Calculations on the (10-10) surface of CaCu5-type SrCu5 in P6/mmm with r2SCAN meta-GGA yield a surface energy of 1.08 J/m2.

With r2SCAN+rVV10, we obtain for the (0001) surface of CaYCuI6 in P312 a surface energy of 0.10 J/m2.

With DFT (PBE), we obtain for the (111) face of L12 ScIr3 in Pm-3m a surface energy of 2.01 J/m2.

Calculations on the (211) face of Y3InN in Pm-3m with DFT (PBE) yield a surface energy of 1.36 J/m2.

With r2SCAN+rVV10, we obtain for the (101) face of LaBi2 in I4/mmm a surface energy of 0.52 J/m2.

Calculations on the (010) face of Hg5In5As6Se4 in C2 (another termination) with DFT (PBE) yield a surface energy of 0.57 J/m2.

With DFT (PBE), we obtain for the (001) face of BaAlSi in P4/nmm a surface energy of 0.21 J/m2.

With r2SCAN+rVV10, we obtain for the (001) face of Li8HgCd3Cl16 in P2/m a surface energy of 0.10 J/m2.

With r2SCAN+rVV10, we obtain for the (105) face of lanthanum oxytelluride (La2O2Te) in I4/mmm a surface energy of 0.93 J/m2.

With r2SCAN+rVV10, we obtain for the (101) face of PdTl2 in I4/mcm a surface energy of 0.76 J/m2.

With r2SCAN meta-GGA, we obtain for the (001) face of NaIr2B2 in I4/mmm a surface energy of 0.51 J/m2.

Calculations on the (111) surface of MgNi3C in Pm-3m with r2SCAN meta-GGA yield a surface energy of 1.97 J/m2.

Calculations on the (11-2) face of PdPtIn in C2/m with r2SCAN meta-GGA yield a surface energy of 1.22 J/m2.

With r2SCAN+rVV10, we obtain for the (10-11) surface of Zr2TlC in P63/mmc a surface energy of 2.15 J/m2.

With r2SCAN+rVV10, we obtain for the (110) face of LaPt4In in F-43m a surface energy of 1.54 J/m2.

Calculations on the (111) surface of SrIr2 in Fd-3m with r2SCAN meta-GGA yield a surface energy of 1.27 J/m2.

With r2SCAN+rVV10, we obtain for the (010) face of AcIr in Cmcm a surface energy of 0.85 J/m2.

With r2SCAN meta-GGA, we obtain for the (112) face of Hf2Ge in I4/mcm a surface energy of 2.12 J/m2.

With DFT (PBE), we obtain for the (001) face of BaRh2Si2 in I4/mmm (another termination) a surface energy of 0.88 J/m2.

Calculations on the (10-12) face of MgGeTe2 in P-3m1 with r2SCAN+rVV10 yield a surface energy of 0.43 J/m2.

Calculations on the (110) face of orthorhombic lanthanum gallate with r2SCAN meta-GGA (remark: perhaps lowered by a distortion) yield a surface energy of 1.41 J/m2.

Calculations on the (0001) surface of Ag2BiTaO6 in R-3 with r2SCAN+rVV10 yield a surface energy of 0.90 J/m2.

With r2SCAN meta-GGA, we obtain for the (100) face of SrNiN in P42/mmc a surface energy of 1.27 J/m2.

Calculations on the (0001) face of niobium disulphide (NbS2) in R3m with DFT (PBE) yield a surface energy of 0.01 J/m2.

With r2SCAN meta-GGA, we obtain for the (101) surface of ReOsSi3 in P-4c2 a surface energy of 1.83 J/m2.

Calculations on the (100) surface of LiPt2 in Fd-3m with DFT (PBE) yield a surface energy of 1.32 J/m2.

Calculations on the (20-23) face of hcp metallic lead in P63/mmc with r2SCAN meta-GGA yield a surface energy of 0.34 J/m2. In the lab, Pb (Fm-3m) shows a mean surface energy of 0.56 J/m² (generally measured just below melting point).

Calculations on the (111) surface of Ca2RuPd in Fm-3m with r2SCAN+rVV10 yield a surface energy of 1.02 J/m2.

With r2SCAN meta-GGA, we obtain for the (105) face of NiAl12 in I4/mmm (spin polarization neglected) a surface energy of 1.20 J/m2.

With r2SCAN meta-GGA, we obtain for the (110) surface of CaRhSi in P213 a surface energy of 0.96 J/m2.

Calculations on the (111) surface of BeW2S7 in C2 with r2SCAN+rVV10 (remark: may be polar) yield a surface energy of 0.24 J/m2.

With r2SCAN+D4, we obtain for the (0001) surface of BiAlO3 in R-3 a surface energy of 0.13 J/m2.